Q: What does PBEsol0 give for a neutral missing Si atom (v_Si) (site 4 of 7) in Sn₅Si₇ in Pmm2 (supercell size: 24 atoms) (remark: doubtful)?
A: The net magnetic moment of the simulation cell (spin only) is 0.500 Bohr magnetons and the largest atomic spin magnetic moment is 0.098 Bohr magnetons.

Task: estimate the DFT-r2SCAN result for Lu substituting for Mo (site 1 of 2) in β′-MoO3 in P21/c (1 in 8).
Answer: net magnetic moment of the simulation cell (spin only) 3 Bohr magnetons and largest atomic spin magnetic moment 0.821 Bohr magnetons

Q: What does r²SCAN+D3(BJ)-ATM give for a neutral H interstitial (Hᵢ) in BaLa₂RuO₆ in R3̄ (supercell size: 40 atoms)?
A: The net magnetic moment of the simulation cell (spin only) is 7 Bohr magnetons and the largest atomic spin magnetic moment is 1.307 Bohr magnetons.

Q: What does DFT-r2SCAN give for a Pb dopant on a Tl site (Pb_Tl) (site 2 of 2) in SrTl₂SnCl₆ in R3 (1/8 substitution)?
A: The net magnetic moment of the simulation cell (spin only) is 1 Bohr magnetons and the largest atomic spin magnetic moment is 0.185 Bohr magnetons.

Task: estimate the rev-vdW-DF2 result for a B dopant on a C site (B_C) (site 1 of 4) in pentafluorophenylsilver in Cmcm (8.33% B doping) (remark: doubtful: the moment doesn't fit the electron count, so bands are partly filled on this k-mesh).
Answer: net magnetic moment of the simulation cell (spin only) 0.859 Bohr magnetons and largest atomic spin magnetic moment 0.131 Bohr magnetons

Q: What does PBEsol+SOC give for a Cl dopant on a S site (Cl_S) (5-fold site) in Ba₂SiO₂S₂ in P2₁/m (1/8 substitution)?
A: The net magnetic moment of the simulation cell (spin only) is 0.999 Bohr magnetons, the largest atomic spin magnetic moment is 0.193 Bohr magnetons and the maximum absolute site-resolved orbital moment m_orb is 0.001 Bohr magnetons.

Task: estimate the DFT-PBEsol result for a neutral Se vacancy in CaLaAsSe in R3m (28-atom cell) (remark: doubtful: the moment doesn't fit the electron count, so bands are partly filled on this k-mesh).
Answer: net magnetic moment of the simulation cell (spin only) 1.327 Bohr magnetons and largest atomic spin magnetic moment 0.045 Bohr magnetons

Task: estimate the DFT-PBEsol result for a Fe dopant on a Ga site (Fe_Ga) (site 1 of 2) in In₂GaAs₃ in R3 (1/4 substitution) (remark: doubtful: the moment doesn't fit the electron count, so bands are partly filled on this k-mesh).
Answer: net magnetic moment of the simulation cell (spin only) 4.481 Bohr magnetons and largest atomic spin magnetic moment 3.166 Bohr magnetons

Q: What does DFT-PBEsol give for a Bi dopant on a S site (Bi_S) in MgCdSSe in Pmc2₁ (1/8 substitution)?
A: The net magnetic moment of the simulation cell (spin only) is 1 Bohr magnetons and the largest atomic spin magnetic moment is 0.300 Bohr magnetons.

Q: What does DFT-PBEsol give for a Sb dopant on a Mg site (Sb_Mg) (site 3 of 3) in Mg₃Cd₂Zn₃S₈ in Pm (1/6 substitution) (remark: doubtful)?
A: The net magnetic moment of the simulation cell (spin only) is 0.333 Bohr magnetons and the largest atomic spin magnetic moment is 0.089 Bohr magnetons.

Q: What does DFT-r2SCAN give for a Zr dopant on a Sc site (Zr_Sc) (next to 1 Co and 7 Ir) in Sc₃Ir₂Co in P3̄m1 (5.56% Zr doping) (remark: doubtful)?
A: The net magnetic moment of the simulation cell (spin only) is 3.481 Bohr magnetons.

Task: estimate the DFT-PBEsol result for a neutral missing O atom (v_O) (site 3 of 3) in nickel metasilicate in C2/c (supercell size: 40 atoms).
Answer: net magnetic moment of the simulation cell (spin only) 16 Bohr magnetons and largest atomic spin magnetic moment 1.622 Bohr magnetons